Computed values

fluorinated monoclinic HfO2(-111), with 18.3 F per nm², surface Hf atom (bonded to 3 O and 4 F, and to O of the adsorbate; 2.1 Å below the adsorbate-free surface's top heavy atom) beside intact adsorbed EtOH, coverage 0.76 per nm²
functional: HSE06 ΔSCF on r2SCAN+rVV10 geometries
remark: its lab check passed, but had no case like this; the surface is metastable, as it has a lower form; its calibration, in a metal, may not carry over; a bond of the surface opens; less sure for a transition metal in a compound
BE(Hf 4f7/2) relative to E$_{vac}$ of the surface prior to adsorption (single-line experimental calibration): 24.94 eV